{"formula": "RuCl₂(CO)₃* + Si* → RuCl(CO)₃* + SiCl* on Ru(0001)", "xc": "optB88-vdW//rev-vdW-DF2", "remark": "the same calculation in rev-vdW-DF2 missed its lab check; only an estimate, as no saddle converged; further bonds break past the saddle", "activation barrier from the separately adsorbed reactants [eV]": 0.61}
{"formula": "free-standing (110) slab of polar orthorhombic (Pca21) Hf₀.₅Zr₀.₅O₂ with 16 cation layers", "case": "polar axis along c, alternating Hf and Zr planes, clean surfaces", "xc": "r2SCAN+rVV10", "remark": "not checked against measurements", "mean bond length in cation layer 1 (counted from the surface, mean of both faces) [Å]": 2.069, "mean bond length in cation layer 2 (counted from the surface, mean of both faces) [Å]": 2.133, "mean bond length in cation layer 3 (counted from the surface, mean of both faces) [Å]": 2.136, "mean bond length in cation layer 4 (counted from the surface, mean of both faces) [Å]": 2.140, "mean bond length in cation layer 5 (counted from the surface, mean of both faces) [Å]": 2.140, "mean bond length in cation layer 6 (counted from the surface, mean of both faces) [Å]": 2.140}
{"formula": "amorphous InGaZnO₄ with a low mass density of 5.24 g cm⁻³", "case": "Ga atom (neighbours O at 1.81, 1.84 and 1.92 Å; nearest metal In at 2.99 Å; 1.82 Å from the defect) with the most spin in its sphere at an O vacancy (charge +1; the missing O was bonded to 2 Ga and 1 Zn; nearest metals Ga at 1.8 Å, Ga at 1.8 Å, Zn at 2.2 Å, Ga at 3.2 Å and In at 3.4 Å)", "xc": "r2SCAN", "remark": "a learned potential made the glass; this form is never the stable one in HSE06", "net s spin on the atom (in its PAW sphere) [electrons]": 0.064, "net p spin on the atom (in its PAW sphere) [electrons]": 0.076, "net d spin on the atom (in its PAW sphere) [electrons]": 0.015}
{"formula": "Ag at the Cu(111)/TaN(0001) coincidence interface with N-terminated WC-type TaN", "case": "Γ = 1/0.66 atoms/nm², 4:3 interface supercell, twisted by 30°, TaN lattice strained -0.6% and -0.6%", "xc": "r2SCAN", "remark": "this method missed its lab check; an idealized interface, with no sites tried inside the TaN; the fracture surfaces are metastable; the host has moments that may be an artifact", "Rice-Wang change in the work of separation per solute atom (negative if embrittling) (solute on the TaN fracture surface) [eV]": 0.27, "change in the work of separation per area (solute on the TaN fracture surface) [J/m²]": 0.07}
{"formula": "methylated amorphous SiO2 (a model of SiOCH), with 2.8 Si-CH3 and 1.4 OH per nm²", "case": "reaction O-H* + Ru(cymene)(chd) → O-Ru(cymene)(chd·H)* (Ru(cymene)(chd) = (1,3-cyclohexadiene)(p-cymene)ruthenium) at a full inhibitor layer of bis(dimethylamino)dimethylsilane (bound by SiMe2(NMe2)2 + H* → SiC4H12N* + C2H7N; 0.7 per nm²), 1.45 nm² cell, gas at 10 Pa", "xc": "transition-state theory on rev-vdW-DF2//r2SCAN+rVV10", "remark": "not checked against measurements; from a constrained structure, not a true saddle; one patch of a glass that a learned potential made; the product can fall back, so it assumes a further step that takes 1 s; the slab may have a lower form; with estimated vibrations", "log10 of the net rate per site in s⁻¹, ignoring competing reactions (150 °C)": -17.8, "log10 of the net rate per site in s⁻¹, ignoring competing reactions (250 °C)": -15.2, "log10 of the net rate per site in s⁻¹, ignoring competing reactions (350 °C)": -14.9}
{"formula": "free-standing 1T-SnS₂ monolayer with Ga at the Sn site", "xc": "dielectric-dependent range-separated hybrid r2SCAN", "most stable charge with Fermi level in mid gap [e]": -1, "highest stable charge [e]": 1, "lowest stable charge [e]": -1}
{"formula": "gaseous WO2(OH)2⁻", "case": "doublet, anion of: dihydroxodioxotungsten", "xc": "ωB97X-D3(BJ)", "lowest Hirshfeld spin population on one hydroxo ligand": 0.06, "highest Hirshfeld spin population on one hydroxo ligand": 0.07}
{"formula": "ZrO₂ in the antipolar Pbca structure, dual-substituted on the cation sublattice with 6.25% La and 6.25% Ta", "case": "stress-free, Zr₂₈La₂Ta₂O₆₄ SQS supercell, one configuration", "xc": "r2SCAN+rVV10", "volume per cation site [Å³]": 34.18}
{"formula": "cubic diamond (C)", "case": "Arᵢ center", "xc": "r2SCAN with HSE06 band edges", "remark": "the carriers may be the host's own; a lower state may be missing", "highest stable charge [e]": 2, "lowest stable charge [e]": 0.00}
{"formula": "4H-SiC", "case": "(As_Si–Hᵢ) defect complex, 4H polytype, charge 0, Cs symmetry, local vibrational mode: the 3rd highest of 3", "xc": "r2SCAN", "isotope shift of the harmonic wavenumber (D in place of the defect's H) [cm-1]": -374.3, "harmonic H/D wavenumber ratio (D in place of the defect's H)": 1.352}
{"formula": "Sc-substituted polar orthorhombic Hf₀.₅Zr₀.₅O₂ with Sc on 6.25% of cation sites, having compensating vacancies on 1.56% and uncompensated vacancies on 1.56% of its O sites", "case": "stress-free, Hf₁₅Zr₁₅Sc₂O₆₂ SQS supercell, one configuration", "xc": "PBEsol", "remark": "not checked against measurements", "lattice constant a [Å]": 5.235, "lattice constant b [Å]": 5.033, "lattice constant c [Å]": 5.058}
{"formula": "rearrangement of adsorbed Ta(NH)Cl₂ to adsorbed Ta(HCl)NCl on the N-terminated (101̄1) surface of ε-TaN", "xc": "harmonic transition-state theory on RPBE//rev-vdW-DF2", "remark": "only an estimate, as no saddle converged; further bonds break past the saddle", "log10 of the forward rate constant in s⁻¹ (200 °C)": -10.7, "log10 of the forward rate constant in s⁻¹ (300 °C)": -6.3, "log10 of the forward rate constant in s⁻¹ (400 °C)": -3.2, "log10 of the backward rate constant in s⁻¹ (300 °C)": 13.1}
{"formula": "one Ca atom on free-standing graphene with a four-atom hole (one C and its three neighbours) whose 6 rim atoms each carry one H", "xc": "r2SCAN+rVV10", "remark": "not checked against measurements; leaving the opening costs more", "barrier to pass through the sheet from where it lands [eV]": 0.50}
{"formula": "gas-phase ion-pair formation e⁻ + SH(OMe) → S(OMe)⁺ + H⁻ + e⁻", "xc": "CCSD(T)//ωB97X-D3(BJ)", "remark": "not checked against measurements", "thermochemical threshold energy at 0 K [eV]": 11.46}
{"formula": "gaseous FeCp(CO)2", "case": "name: dicarbonyl(cyclopentadienyl)iron", "xc": "binary-encounter-Bethe (BEB) theory on Hartree-Fock orbitals with an ωB97M-V threshold", "remark": "not checked against measurements; Hartree-Fock's electronic state may differ from DFT's", "electron-impact ionization rate coefficient (Maxwellian electrons, kT = 2 eV) [m³/s]": 5.6e-16, "electron-impact ionization rate coefficient (Maxwellian electrons, kT = 3 eV) [m³/s]": 3.5e-15, "electron-impact ionization rate coefficient (Maxwellian electrons, kT = 5 eV) [m³/s]": 2e-14, "electron-impact ionization rate coefficient (Maxwellian electrons, kT = 10 eV) [m³/s]": 1.1e-13}
{"formula": "adsorbate-free CoSi₂(111) cut to expose an intact Si-Co-Si sandwich layer", "case": "C atom (bonded to 2 F and C, and to Si of the surface; one of 2 alike) of intact adsorbed hexafluorobutadiene, surface coverage 0.91 nm⁻²", "xc": "PBEsol ΔSCF on r2SCAN+rVV10 geometries", "remark": "not checked against measurements; at best metastable, as a reacted form is lower", "core-level C 1s binding-energy shift (relative to C bonded to 2 F and C in gaseous C4F6, after adding the adsorbate-free surface's work function) [eV]": -2.76}
{"formula": "gas-phase dissociation TiCl3(NHMe) → TiCl2(NHMe) + Cl", "xc": "B2GP-PLYP-D3(BJ)//ωB97X-D3(BJ)", "remark": "not checked against measurements", "bond dissociation energy at 0 K [eV]": 4.26}
{"formula": "HfO₂:Ce (Pca2₁, Ce on 6.25% of cation sites)", "case": "Hf₃₀Ce₂O₆₄ SQS supercell, one configuration, matched to the polar phase's (111) plane at 0% biaxial strain, own lowest-energy orientation", "xc": "LDA", "remark": "not checked against measurements", "energy relative to the polar Pca21 film [meV per formula unit]": 0.0}
{"formula": "ZrCuSiP", "sg": "P4/nmm", "case": "cell and coordinates from the r²SCAN meta-GGA", "xc": "LAK + Boltzmann transport with a constant mean free path", "remark": "not checked against measurements", "transverse orbital magnetoresistance Δρ/ρ (averaged over three axes, with field times mean free path at 100 T nm) [%]": 2.7, "transverse orbital magnetoresistance Δρ/ρ (averaged over three axes, with field times mean free path at 1000 T nm) [%]": 100, "longitudinal orbital magnetoresistance Δρ/ρ (averaged over three axes, with field times mean free path at 100 T nm) [%]": 1.6, "longitudinal orbital magnetoresistance Δρ/ρ (averaged over three axes, with field times mean free path at 1000 T nm) [%]": 52}
{"formula": "reaction Rh(EtCp)(CO)2(g) → Rh(s) + 23/4 C(s) + CO2(g) + 9/4 CH4(g)", "xc": "RPBE//rev-vdW-DF2", "remark": "this method missed its lab check, putting depositions too far uphill", "electronic reaction energy [eV]": -2.69, "reaction free energy with each gas at 1 bar (200 °C) [eV]": -3.86, "reaction free energy with each gas at 1 bar (300 °C) [eV]": -4.08, "reaction free energy with each gas at 1 bar (400 °C) [eV]": -4.28}
{"formula": "gas-phase reaction MoF₅(NH₂)⁻ → MoF₅⁻ + NH₂", "xc": "ωB97M-V//ωB97X-D3(BJ)", "remark": "not checked against measurements", "dissociation energy at 0 K [eV]": 2.39}
{"formula": "Ag", "sg": "Fm3̄m", "case": "V_Ag⁰ center", "xc": "PBEsol on rescaled r2SCAN geometries", "remark": "not checked against measurements", "defect formation energy [eV]": 0.94, "observed": "Ag (Fm-3m): vacancy formation energy 1.09 eV (near the melting point, equilibrium measurements)"}
{"formula": "Al₂O₃/cation-terminated In₀.₅Ga₀.₅As(001)", "case": "model's 8 O atoms bonded to one Al, one Ga and one In in the amorphous Al2O3 in a stack", "xc": "PBEsol on HSE06 geometries", "remark": "atoms' shifts narrowly missed their lab check; one small model of the interface; the alloy is an ordered stand-in", "mean initial-state O 1s binding-energy shift (relative to the mean line inside the amorphous Al2O3) [eV]": 0.49, "lowest initial-state O 1s binding-energy shift (relative to the mean line inside the amorphous Al2O3) [eV]": 0.02, "highest initial-state O 1s binding-energy shift (relative to the mean line inside the amorphous Al2O3) [eV]": 1.00}
{"formula": "HfF₄ surface with (100) orientation", "case": "reaction Hf(HCOO)4* → Hf vacancy + Hf(HCOO)4(g) at a top Hf atom (originally bonded to 6 F), 1.52 nm^2 surface supercell", "xc": "rev-vdW-DF2//r2SCAN+rVV10", "remark": "not checked against measurements; a state may be metastable", "desorption energy of the etch product [eV]": 3.65}
{"formula": "amorphous In-Zn oxide (In:Zn = 1:3)", "case": "Zn atom (bonded to 4 O; 2.43 Å from the defect) at an O vacancy (charge +2; the missing O was bonded to 1 In and 3 Zn; nearest metals Zn at 2.1 Å, In at 2.2 Å, Zn at 2.3 Å, Zn at 2.4 Å and In at 3.4 Å)", "xc": "HSE06 on r2SCAN geometries", "remark": "such values missed their lab check; a learned potential made the glass; includes a lasting rearrangement of the glass", "quadrupole coupling C_Q of ⁶⁷Zn [MHz]": 33.2}
{"formula": "sinoite (Si₂N₂O)", "case": "B_Si center, charge -1, C1 symmetry, atom: the defect's B, with 1 O and 3 N as neighbours", "xc": "r2SCAN", "single-atom (Einstein) wavenumber (stiffest axis, with all other atoms held) [cm-1]": 761, "single-atom (Einstein) wavenumber (middle axis, with all other atoms held) [cm-1]": 723, "single-atom (Einstein) wavenumber (softest axis, with all other atoms held) [cm-1]": 710}
{"formula": "H-elimination step cyclo[CH₂CH₂CH₂CH₂CHCH]* → cyclo[CH₂CH₂CH₂CHCHCH]* + H* on an Cu(111) slab", "xc": "rev-vdW-DF2", "remark": "not checked against measurements", "reaction energy (each species adsorbed separately) [eV]": 0.53}
{"formula": "complex formed between InF₃ and SiCl₃ prior to the gas-phase abstraction yielding InF₂ and SiCl₃F", "case": "S = 1/2", "xc": "ωB97X-D3(BJ)", "entropy at 298 K and 1 bar relative to the separated reactants [J/(mol K)]": -142.8, "In-Cl distance (additional bond between the two reactants) [Å]": 2.65, "In-Cl Mayer bond order (additional bond between the two reactants)": 0.29, "total Hirshfeld charge on the first reactant's atoms [e]": -0.29, "net spin population on the first reactant's atoms": 0.01}
{"formula": "half-monolayer (2×1) phase of O in triply coordinated sites on Mo(110)", "case": "surface Mo atom (bonded to O and 10 Mo, and to O of the adsorbate; 1.1 Å below the adsorbate-free surface's top heavy atom) beside intact adsorbed EtOH, surface coverage 0.89 nm⁻²", "xc": "RPBE ΔSCF on r2SCAN+rVV10 geometries", "core-level Mo 3d5/2 binding energy (from the Fermi level, calibrated to one measured line) [eV]": 228.14, "core-level Mo 3d5/2 binding-energy shift (relative to the substrate's own line) [eV]": 0.24}
{"formula": "GeCl + Br channel of gas-phase GeClBr dissociation", "xc": "ωB97M-V//ωB97X-D3(BJ)", "remark": "not checked against measurements", "bond dissociation energy at 0 K [eV]": 3.38}
{"formula": "gaseous CH2(SiH3)2", "case": "name: 1,3-disilapropane", "xc": "PBE0-D3(BJ)//ωB97X-D3(BJ)", "vertical ionization energy [eV]": 10.74, "adiabatic ionization energy [eV]": 9.78}
{"formula": "ZrO₂:Ce (Pca2₁, Ce on 18.8% of cation sites)", "case": "cell relaxed to zero stress, single Zr₂₆Ce₆O₆₄ SQS, all units switched together via the tetragonal structure", "xc": "r2SCAN", "remark": "not checked against measurements", "switching barrier [meV per formula unit]": 10.4, "energy of the reversed state relative to the start, with the dopants left in place [meV per formula unit]": 1.1, "spontaneous polarization (half the charge switched along c) [μC/cm²]": 40.7}